Computed values

| Crystal | Symmetry | Theory | Remark | CBM effective mass [m0] |
|---|---|---|---|---|
| Cu2MoSe4 | P-42m | optPBE-vdW | - | 1.00 |
| K2PtTeSe | C2/m | GGA-PBEsol | doubtful | 0.41 |
| orthorhombic potassium lithium silver iodide (KLi$_2$AgI$_4$) | #39 | HSE | - | 0.37 |
| monoclinic Mg$_2$HgCdSSe$_3$ | #8 | r²SCAN | - | 0.14 |
| Rb2PdSSe | Imm2 | r²SCAN | - | 0.73 |
| monoclinic Cu$_2$MgSiS$_2$TeSe | #8 | r²SCAN | - | 0.27 |
| triclinic Zn$_{12}$Sb$_5$As$_3$O$_{24}$ | #1 | GGA-PBEsol | - | 1.81 |
| Na2LiNb3Rh3In3 | Imm2 | r2SCAN+SOC | doubtful | 0.23 |